DFT results

DFT (PBEsol) gives CsCaSbCl6 (space group P312) (+0.5% biaxial strain in the (0001) plane) an onset energy of strong light absorption (abs. coeff. 10/μm) of 3.562 eV, a reflectivity at 589 nm of 11.08 %, a n at 589 nm of 1.998, an Im(ñ) at 589 nm of 0.000, a n at 193 nm of 1.008 and an Im(ñ) at 193 nm of 0.217. SevenNet-0 (machine-learned potential) predicts that Ba3NdZn4 (space group P4/mmm) has an elastic stiffness c44 of 10.69 GPa, a Voigt-Reuss-Hill Poisson ratio ν_VRH of 0.307, a longitudinal wave velocity of the polycrystalline aggregate of 2.673 km s⁻¹, a transverse elastic wave velocity in the polycrystal of 1.411 km s⁻¹ and a Debye temperature ΘD from the average sound velocity of 148.2 K.